Calculated properties

compound  space group  case  functional  remark  result  measured
SrNi2F6  P-31m  -  SevenNet-0 (machine-learned potential)  -  elastic constant C44 32.45 GPa; Poisson's ratio (Hill average) 0.343; longitudinal speed of sound in a polycrystal 5.059 km/s; transverse speed of sound in a polycrystal 2.476 km/s; elastic Debye temperature 341.1 K  -
Ba3Ir4Ge16  Fmmm  Y substituting for Ba (18-fold site), 1 in 6  HSE06  -  density of states within about 0.4 eV of the Fermi level 0.351 states/eV per atom  -
CsK2Br3(010)  Immm  thickness t = 13.7 Å  HSE06  -  calculated band gap 5.37 eV  -
Ag2P2O7  C2/m  neutral O vacancy defect (v_O) (site 2 of 3), 33-atom host supercell, chemical potentials taken from the elemental phases  HSE06  doubtful: it includes the strain energy of another functional's geometry  formation energy 2.16 eV  -
InGaAlSb3  P2  Tl on the In site (Tl_In), 1-in-4 replacement  DD-PBE0  -  calculated widest gap near the Fermi level 0.391 eV; calculated gap between filled and empty levels 0.391 eV  -
β-thorium disilicide(11-20)  -  thickness t = 12.3 Å  HISS  doubtful: it includes the strain energy of another functional's geometry  surface energy 0.93 J/m2  -
zinc germanium dinitride  R3m  neutral Ge antisite on the Zn site (Ge_Zn), 28-atom simulation cell  PBE0  doubtful  calculated widest gap near the Fermi level 0.778 eV; calculated gap between filled and empty levels 0.778 eV  undoped ZnGeN2 (Pna21): band gap 3.2 eV
HfGe3O8  P2/m  neutral Li interstitial, 48-atom cell, from the pure elements  r²SCAN+rVV10  doubtful: it includes the strain energy of another functional's geometry  formation energy -0.24 eV  -
SrFeCoSi2  I-4m2  -  r2SCAN  -  formation energy -0.34 eV/atom  -
CaIrPtSi2  P4/nmm  neutral native Si interstitial (Si_i), 30-atom simulation cell  r2SCAN  -  largest shift of a host atom 0.515 Å  -
ScPtAl(001)  Pnma  thickness t = 3.8 Å  optPBE-vdW  doubtful: it includes the strain energy of another functional's geometry  surface energy 1.58 J/m2  -
Mg3Pd4Sb  R-3m  neutral Mg vacancy defect (v_Mg) (8-fold site), 32-atom simulation cell  rVV10  -  density of states within about 0.4 eV of the Fermi level 0.357 states/eV per atom  -
ScZr2InN  P4/mmm  neutral In vacancy defect (v_In), 30-atom host supercell, chemical potentials taken from the elemental phases  HSE06  doubtful: it includes the strain energy of another functional's geometry  formation energy 3.28 eV  -
CuInBrI3  P1  Ga substituting for In, 1 in 5  r2SCAN  -  substitution energy 0.14 eV  -
YCoSi  P4/nmm  neutral Y vacancy defect (v_Y), 24-atom simulation cell  PBEsol  -  density of states within about 0.4 eV of the Fermi level 0.782 states/eV per atom  -
Ta2Nb4Si5  C2/c  neutral Si vacancy (next to 5 Nb, 3 Si and 2 Ta), 44-atom cell, from the pure elements  r²SCAN+SOC  doubtful: it includes the strain energy of another functional's geometry  formation energy 2.26 eV  -
MgTiPdIn  P4mm  neutral Mg vacancy, 32-atom cell, from the pure elements  r²SCAN+SOC  doubtful: it includes the strain energy of another functional's geometry  formation energy 1.27 eV  -
ordered AlP0.75As0.25  Amm2  neutral P vacancy defect (v_P) (site 3 of 4), 32-atom simulation cell  r2SCAN  doubtful: the k-mesh, or the interpolation on it, may be too coarse  net spin moment of the cell 0.999 μB; largest spin moment on one atom 0.070 μB  -
RbLiCrO4  P31c  neutral Rb vacancy, 42-atom cell  r2SCAN  -  net spin moment of the cell 1 μB; largest spin moment on one atom 0.080 μB  -
ordered Hf0.5Ti0.5O2  I4_1md  -  SevenNet-l3i5 (machine-learned potential)  -  shear modulus (Hill average) 95.08 GPa; Young's modulus (Hill average) 247.9 GPa; energy of mixing from TiO2 and HfO2 in the P42/mnm structure 17.89 meV/atom; Poisson's ratio (Hill average) 0.304; longitudinal speed of sound in a polycrystal 7.007 km/s; transverse speed of sound in a polycrystal 3.721 km/s  -
ordered GaP0.6As0.4  Imm2  -  PBEsol  -  volume 21.1 Å³/atom  -
SrHf2N3  C2/m  Cl on the N site (Cl_N) (4-fold site), 1-in-15 replacement  HSE06  doubtful: it includes the strain energy of another functional's geometry  substitution energy 3.09 eV  -
Ti2MoRu  P4/mmm  neutral Mo vacancy defect (v_Mo), 32-atom simulation cell  HSE06  -  density of states within about 0.4 eV of the Fermi level 0.729 states/eV per atom  -
InGa5AlAs7  R3m  neutral Ga vacancy (site 2 of 5), 42-atom cell, from the pure elements  r2SCAN  doubtful  formation energy 3.78 eV  -